Q: What does r2SCAN meta-GGA give for Sr2MnN3 (No. 2)?
A: The largest sphere-integrated spin magnetic moment is 1.15 μB.